DFT results

Calculations on an O atom (bonded to 1 In, 1 Ga and 1 Zn at 1.85 to 2.04 Å) in low-density amorphous InGaZnO4 (4.75 g/cm³) (defect-free, melt-quenched sample 4) with LAK on r²SCAN geometries (remark: such values missed their lab check; a learned potential made the glass) yield a ¹⁷O quadrupole coupling C_Q (eQV_zz/h) of 2.94 MHz.
Calculations on an O atom (bonded to 3 Ga; 3.80 Å from the defect) at an O vacancy (charge +2; the missing O was bonded to 3 Ga; nearest metals Ga at 2.4 Å, Ga at 2.4 Å, Ga at 3.0 Å, Ga at 3.2 Å and Ga at 3.5 Å) in glassy Ga2O3 with LAK on r²SCAN geometries (remark: such values missed their lab check; a learned potential made the glass; includes a lasting rearrangement of the glass) yield a ¹⁷O quadrupole coupling C_Q (eQV_zz/h) of 5.26 MHz.
With HSE06 on r²SCAN geometries, we obtain for an O atom (bonded to 1 In, 1 Ga and 1 Zn; 3.59 Å from the defect) at interstitial H (charge -1; as a hydroxyl; nearest metals Zn at 2.5 Å, Ga at 2.5 Å, In at 2.6 Å, Zn at 2.6 Å and Zn at 2.9 Å) in amorphous In-Ga-Zn oxide (In:Ga:Zn = 1:3:6) (remark: such values missed their lab check; a learned potential made the glass; metals trap two of the electrons, and in HSE06 such forms are almost never as stable as charge +1; includes a lasting rearrangement of the glass) a ¹⁷O quadrupole coupling C_Q (eQV_zz/h) of 4.52 MHz.
With HSE06 on r²SCAN geometries, we obtain for an O atom (bonded to 1 In, 1 Ga and 1 Zn at 1.83 to 2.08 Å) in amorphous In-Ga-Zn oxide (In:Ga:Zn = 2:1:2) (defect-free, quenched sample 1) (remark: such values missed their lab check; a learned potential made the glass) a ¹⁷O quadrupole coupling C_Q (eQV_zz/h) of 5.67 MHz.
Calculations on an O atom (bonded to 2 In and 1 Ga; 3.51 Å from the defect) at interstitial H (charge -1; as a hydroxyl; nearest metals In at 2.4 Å, Zn at 2.5 Å, In at 2.5 Å, In at 2.8 Å and In at 2.9 Å) in amorphous oxide with a metal composition of In:Ga:Zn = 4:1:1 with HSE06 on r²SCAN geometries (remark: such values missed their lab check; a learned potential made the glass; metals trap two of the electrons, and in HSE06 such forms are almost never as stable as charge +1; includes a lasting rearrangement of the glass) yield a ¹⁷O quadrupole coupling C_Q (eQV_zz/h) of 5.92 MHz.
Calculations on an O atom (bonded to 3 In and 1 Zn at 1.97 to 2.26 Å) in amorphous oxide with a metal composition of In:Ga:Zn = 1:3:2 (defect-free, melt-quenched sample 4) with r²SCAN with semicore states (remark: such values missed their lab check; a learned potential made the glass) yield a ¹⁷O quadrupole coupling C_Q (eQV_zz/h) of 2.51 MHz.
Calculations on an O atom (bonded to 3 In and 1 Ga; 3.00 Å from the defect) at an O vacancy holding two H (charge 0; as two H on metals; the missing O was bonded to 1 In, 1 Ga and 2 Zn; nearest metals In at 1.9 Å, Ga at 2.0 Å, Zn at 2.1 Å, Zn at 2.2 Å and Zn at 3.6 Å) in amorphous oxide with a metal composition of In:Ga:Zn = 2:1:1 with HSE06 on r²SCAN geometries (remark: such values missed their lab check; a learned potential made the glass; the sign means little, as η is near 1) yield a ¹⁷O quadrupole coupling C_Q (eQV_zz/h) of -2.85 MHz.
With r²SCAN with semicore states, we obtain for an O atom (bonded to 2 In and 2 Ga at 1.94 to 2.25 Å) in amorphous In-Ga-Zn oxide (In:Ga:Zn = 4:2:3) (defect-free, quenched sample 2) (remark: such values missed their lab check; a learned potential made the glass) a ¹⁷O quadrupole coupling C_Q (eQV_zz/h) of 3.65 MHz.
Calculations on an O atom (bonded to 1 Ga and 2 Zn; 3.03 Å from the defect) at an O vacancy (charge 0; the missing O was bonded to 4 Zn; nearest metals Zn at 1.6 Å, Zn at 1.7 Å, Zn at 1.7 Å, Zn at 1.9 Å and Zn at 3.7 Å) in amorphous ternary oxide containing gallium and zinc in a mole ratio of 1 to 5 with HSE06 on r²SCAN geometries (remark: such values missed their lab check; a learned potential made the glass) yield a ¹⁷O quadrupole coupling C_Q (eQV_zz/h) of 3.59 MHz.
With LAK on r²SCAN geometries, we obtain for an O atom (bonded to 2 Ga and 1 Zn at 1.80 to 2.11 Å) in amorphous ternary oxide containing gallium and zinc in a mole ratio of 5 to 1 (defect-free, melt-quenched sample 2) (remark: such values missed their lab check; a learned potential made the glass) a ¹⁷O quadrupole coupling C_Q (eQV_zz/h) of -3.90 MHz.
Calculations on an O atom (bonded to 1 In and 2 Ga; 3.44 Å from the defect) at interstitial H (charge -1; as a hydroxyl; nearest metals Ga at 2.5 Å, In at 2.7 Å, Ga at 2.8 Å, In at 3.1 Å and Ga at 3.3 Å) in amorphous ternary oxide containing indium and gallium in a mole ratio of 1 to 1 with LAK on r²SCAN geometries (remark: such values missed their lab check; a learned potential made the glass; it may ionize in a larger cell; metals trap two of the electrons, and in HSE06 such forms are almost never as stable as charge +1; includes a lasting rearrangement of the glass) yield a ¹⁷O quadrupole coupling C_Q (eQV_zz/h) of 4.64 MHz.
Calculations on an O atom (bonded to 1 In, 1 Ga and 2 Zn; 3.76 Å from the defect) at interstitial H (charge +1; as a hydroxyl; nearest metals Zn at 2.3 Å, Zn at 2.3 Å, In at 2.6 Å, In at 2.9 Å and In at 3.0 Å) in amorphous In-Ga-Zn oxide (In:Ga:Zn = 3:1:2) with DFT-r2SCAN (remark: such values missed their lab check; a learned potential made the glass) yield a ¹⁷O quadrupole coupling C_Q (eQV_zz/h) of 3.75 MHz and an asymmetry parameter of the nuclear quadrupole interaction of 0.67.